Computed values

Crystal	Case	Functional	Remark	Optical permittivity normal to (001)
tetragonal (P4mm) phase of bulk BaTiO3	at -1% biaxial strain in its (001) plane	PBEsol on r2SCAN+rVV10 geometries	not checked against measurements	5.45